harmonic transition-state theory on RPBE//rev-vdW-DF2 run on elementary step CH₂CCHC(CH₂)O* → CH₂CCHCCH₂* + O* on the Si-terminated (011) surface of PtSi (axes b < a < c) finished: log10 of the forward rate constant in s⁻¹ at 200 °C = -4.0, log10 of the forward rate constant in s⁻¹ at 300 °C = -0.9, log10 of the forward rate constant in s⁻¹ at 400 °C = 1.3
harmonic transition-state theory on RPBE//rev-vdW-DF2 run on the reaction P2* → 2 P* on Ir(111) finished: log10 of the forward rate constant in s⁻¹ at 200 °C = 11.8, log10 of the forward rate constant in s⁻¹ at 300 °C = 11.9, log10 of the forward rate constant in s⁻¹ at 400 °C = 12.0, log10 of the reverse reaction rate per site in s⁻¹ at unit coverages and 300 °C = 2.6
harmonic transition-state theory on RPBE//rev-vdW-DF2 run on Mo(NH₂)Cl₃* + H* → Mo(NH₂)Cl₂* + HCl* on the Mo/N-terminated β-Mo₂N(001) surface (remark: the program warned about an electronic state; only an estimate, as no saddle converged) finished: log10 of the forward rate constant in s⁻¹ at 200 °C, per site at unit coverages = -14.7, log10 of the forward rate constant in s⁻¹ at 300 °C, per site at unit coverages = -9.7, log10 of the forward rate constant in s⁻¹ at 400 °C, per site at unit coverages = -6.2, log10 of the reverse reaction rate per site in s⁻¹ at unit coverages and 300 °C = 6.1
harmonic transition-state theory on RPBE//rev-vdW-DF2 run on the reaction CH3CCHC* → CH2CCHC* + H* on Ru(10-11) finished: log10 of the forward rate constant in s⁻¹ at 200 °C = 8.4, log10 of the forward rate constant in s⁻¹ at 300 °C = 9.2, log10 of the forward rate constant in s⁻¹ at 400 °C = 9.7, log10 of the reverse reaction rate per site in s⁻¹ at unit coverages and 300 °C = 7.3
harmonic transition-state theory on rev-vdW-DF2 run on O₂* → 2 O* on O-precovered Rh(211) (16.9 O/nm²), simulation cell of 1.07 nm² in the surface plane (remark: this method missed its lab check on clean surfaces' barriers; the surface itself rearranges; the layer rearranges into a higher form than its reference, and a lower one may exist; the layer has a lower arrangement that the search missed; may include a further rebuilding of the surface; the layer is metastable) finished: log10 of the forward rate constant in s⁻¹ at 200 °C = 8.6, log10 of the forward rate constant in s⁻¹ at 300 °C = 9.4, log10 of the forward rate constant in s⁻¹ at 400 °C = 10.0
harmonic transition-state theory on optB88-vdW//rev-vdW-DF2 run on reaction Mo(C6H6)2* + O* → Mo(C6H6)* + cyclo[CH(O)CHCHCHCHCH]* on Mo(110) (remark: the same calculation in rev-vdW-DF2 missed its lab check on barriers; the path may rise further; only an estimate, as no saddle converged) finished: log10 of the forward rate constant in s⁻¹ at 200 °C, per site at unit coverages = -0.9, log10 of the forward rate constant in s⁻¹ at 300 °C, per site at unit coverages = 1.3, log10 of the forward rate constant in s⁻¹ at 400 °C, per site at unit coverages = 2.9, log10 of the reverse reaction rate per site in s⁻¹ at unit coverages and 300 °C = -9.6
harmonic transition-state theory on RPBE//rev-vdW-DF2 run on the reaction AlH(CH3)2* → Al(CH3)2* + H* on Al/Co-terminated CoAl(110) (remark: it probably has a faster way to split) finished: log10 of the forward rate constant in s⁻¹ at 200 °C = 13.0, log10 of the forward rate constant in s⁻¹ at 300 °C = 13.1, log10 of the forward rate constant in s⁻¹ at 400 °C = 13.1, log10 of the reverse reaction rate per site in s⁻¹ at unit coverages and 300 °C = 12.3, log10 of the fraction of gas-phase collisions with the surface that lead to reaction at 300 °C = 0.0
harmonic transition-state theory on r²SCAN+rVV10//rev-vdW-DF2 run on the reaction HfHN* → HfH* + N* on Hf/N-terminated HfN(100) (remark: the same calculation in rev-vdW-DF2 missed its lab check on barriers; the program warned about an electronic state; the saddle has no imaginary mode on a rigid slab) finished: log10 of the forward rate constant in s⁻¹ at 200 °C = -18.8, log10 of the forward rate constant in s⁻¹ at 300 °C = -13.4, log10 of the forward rate constant in s⁻¹ at 400 °C = -9.6, log10 of the reverse reaction rate per site in s⁻¹ at unit coverages and 300 °C = 11.4
harmonic transition-state theory on optB88-vdW//rev-vdW-DF2 run on reaction Rh(CO)* → Rh* + CO* on Si-terminated MnP-type RhSi(011) (axes b < a < c) (remark: the same calculation in rev-vdW-DF2 missed its lab check on barriers) finished: log10 of the forward rate constant in s⁻¹ at 200 °C = 0.4, log10 of the forward rate constant in s⁻¹ at 300 °C = 2.5, log10 of the forward rate constant in s⁻¹ at 400 °C = 4.0, log10 of the reverse reaction rate per site in s⁻¹ at unit coverages and 300 °C = 10.2
harmonic transition-state theory on optB88-vdW//rev-vdW-DF2 run on reaction CH* → C* + H* on Si-terminated hexagonal MoSi2(10-11) (remark: the same calculation in rev-vdW-DF2 missed its lab check on barriers) finished: log10 of the forward rate constant in s⁻¹ at 200 °C = -3.1, log10 of the forward rate constant in s⁻¹ at 300 °C = -0.2, log10 of the forward rate constant in s⁻¹ at 400 °C = 1.8, log10 of the reverse reaction rate per site in s⁻¹ at unit coverages and 300 °C = 0.4
harmonic transition-state theory on rev-vdW-DF2 run on surface reaction SiF* + H* → HF* + Si* on the Si-terminated NbSi₂(10-12) surface (remark: this method missed its lab check on barriers) finished: log10 of the forward rate constant in s⁻¹ at 200 °C, per site at unit coverages = -10.7, log10 of the forward rate constant in s⁻¹ at 300 °C, per site at unit coverages = -6.5, log10 of the forward rate constant in s⁻¹ at 400 °C, per site at unit coverages = -3.6, log10 of the reverse reaction rate per site in s⁻¹ at unit coverages and 300 °C = 8.2
harmonic transition-state theory on optB88-vdW//rev-vdW-DF2 run on reaction Ti(N(CH3)2)2(C2H4)Cl* → Ti(N(CH3)2)2Cl* + C2H4* on Al-terminated Al3Ti(110) (remark: the same calculation in rev-vdW-DF2 missed its lab check on barriers; DFT didn't follow the whole path) finished: log10 of the forward rate constant in s⁻¹ at 200 °C = 6.7, log10 of the forward rate constant in s⁻¹ at 300 °C = 7.8, log10 of the forward rate constant in s⁻¹ at 400 °C = 8.6, log10 of the reverse reaction rate per site in s⁻¹ at unit coverages and 300 °C = 4.9
harmonic transition-state theory on rev-vdW-DF2 run on Al(CH₂CHCH₂)I₂* fragmentation step giving AlI₂* + CH₂CHCH₂* on a RhAl(110) slab with an Al/Rh mixed termination (remark: this method missed its lab check on barriers) finished: log10 of the forward rate constant in s⁻¹ at 200 °C = 1.0, log10 of the forward rate constant in s⁻¹ at 300 °C = 3.1, log10 of the forward rate constant in s⁻¹ at 400 °C = 4.6, log10 of the fraction of gas-phase collisions with the surface that lead to reaction at 300 °C = 0.0
harmonic transition-state theory on r²SCAN+rVV10//rev-vdW-DF2 run on dissociation of adsorbed AlH₃(N(CH₃)₃) into adsorbed AlH₂(N(CH₃)₃) and an adsorbed H atom on the (111) surface of Cu (remark: the same calculation in rev-vdW-DF2 missed its lab check on barriers; it probably has a faster way to split) finished: log10 of the forward rate constant in s⁻¹ at 200 °C = 12.9, log10 of the forward rate constant in s⁻¹ at 300 °C = 12.9, log10 of the forward rate constant in s⁻¹ at 400 °C = 12.9, log10 of the reverse reaction rate per site in s⁻¹ at unit coverages and 300 °C = 11.5, log10 of the fraction of gas-phase collisions with the surface that lead to reaction at 300 °C = 0.0
harmonic transition-state theory on rev-vdW-DF2 run on loss of one CH₃C(CH₂)CH₃ ligand from Ta(CH₃C(CH₂)CH₃)Br₄* to form TaBr₄* and CH₃C(CH₂)CH₃* on aluminum-terminated Al₃Ta(110) (remark: this method missed its lab check on barriers) finished: log10 of the forward rate constant in s⁻¹ at 200 °C = 8.2, log10 of the forward rate constant in s⁻¹ at 300 °C = 9.0, log10 of the forward rate constant in s⁻¹ at 400 °C = 9.7, log10 of the reverse reaction rate per site in s⁻¹ at unit coverages and 300 °C = -1.1
harmonic transition-state theory on rev-vdW-DF2 run on the reaction Al(CH3)2Cl2* → Al(CH3)2Cl* + Cl* on Al-terminated RuAl(100) (remark: this method missed its lab check on barriers) finished: log10 of the forward rate constant in s⁻¹ at 200 °C = 12.8, log10 of the forward rate constant in s⁻¹ at 300 °C = 12.9, log10 of the forward rate constant in s⁻¹ at 400 °C = 12.9, log10 of the reverse reaction rate per site in s⁻¹ at unit coverages and 300 °C = 10.5
harmonic transition-state theory on RPBE//rev-vdW-DF2 run on SiHBr₃_ad → SiBr₃_ad + H_ad on TiSi₂(021) (C49 phase, Si termination, axes b > c > a) (remark: the reactant is unbound in this method, so this means little) finished: log10 of the forward rate constant in s⁻¹ at 200 °C = 8.4, log10 of the forward rate constant in s⁻¹ at 300 °C = 9.1, log10 of the forward rate constant in s⁻¹ at 400 °C = 9.6
harmonic transition-state theory on optB88-vdW//rev-vdW-DF2 run on H atom transfer from adsorbed CH₂ to the Al-terminated θ-CuAl₂(001) surface, leaving CH* (remark: the same calculation in rev-vdW-DF2 missed its lab check on barriers; the surface itself rearranges) finished: log10 of the forward rate constant in s⁻¹ at 200 °C = 0.3, log10 of the forward rate constant in s⁻¹ at 300 °C = 2.6, log10 of the forward rate constant in s⁻¹ at 400 °C = 4.2, log10 of the reverse reaction rate per site in s⁻¹ at unit coverages and 300 °C = 4.2
harmonic transition-state theory on optB88-vdW//rev-vdW-DF2 run on CH₃OH(a) → CH₂OH(a) + H(a) on the Si-terminated (111) face of NiSi₂ (remark: the same calculation in rev-vdW-DF2 missed its lab check on barriers) finished: log10 of the forward rate constant in s⁻¹ at 200 °C = -4.3, log10 of the forward rate constant in s⁻¹ at 300 °C = -1.4, log10 of the forward rate constant in s⁻¹ at 400 °C = 0.7, log10 of the reverse reaction rate per site in s⁻¹ at unit coverages and 300 °C = -3.6, log10 of the fraction of gas-phase collisions with the surface that lead to reaction at 300 °C = -13.6
harmonic transition-state theory on r²SCAN+rVV10//rev-vdW-DF2 run on surface reaction SiCl₃CH₃_ads → SiCl₂CH₃_ads + Cl_ads on NiSi(111), Ni/Si termination (remark: the same calculation in rev-vdW-DF2 missed its lab check on barriers) finished: log10 of the forward rate constant in s⁻¹ at 200 °C = 5.3, log10 of the forward rate constant in s⁻¹ at 300 °C = 6.5, log10 of the forward rate constant in s⁻¹ at 400 °C = 7.3, log10 of the reverse reaction rate per site in s⁻¹ at unit coverages and 300 °C = -6.6, log10 of the fraction of gas-phase collisions with the surface that lead to reaction at 300 °C = -5.9
harmonic transition-state theory on optB88-vdW//rev-vdW-DF2 run on the reaction Al(MeCp)I* → Al(MeCp)* + I* on Al/Sc-terminated Al3Sc(111) (remark: the same calculation in rev-vdW-DF2 missed its lab check on barriers; an adsorbate has partly split) finished: log10 of the forward rate constant in s⁻¹ at 200 °C = 11.9, log10 of the forward rate constant in s⁻¹ at 300 °C = 12.0, log10 of the forward rate constant in s⁻¹ at 400 °C = 12.1
harmonic transition-state theory on RPBE//rev-vdW-DF2 run on chlorine transfer from adsorbed SiClI₂ to the Si-terminated TiSi(210) surface (b < c < a setting) to form adsorbed SiI₂ (remark: only an estimate, as no saddle converged) finished: log10 of the forward rate constant in s⁻¹ at 200 °C = 10.9, log10 of the forward rate constant in s⁻¹ at 300 °C = 11.3, log10 of the forward rate constant in s⁻¹ at 400 °C = 11.6